First-principles data

r2SCAN predicts that FeLa2Pt3Si4 (No. 115) has a largest spin moment within a sphere of 2.67 μB.
r2SCAN gives orthorhombic La2O5Ti a hole mass (along b) of 1.9 m_e, a hole mass (along c) of 2.4 m_e and a hole mass (along a) of 25 m_e.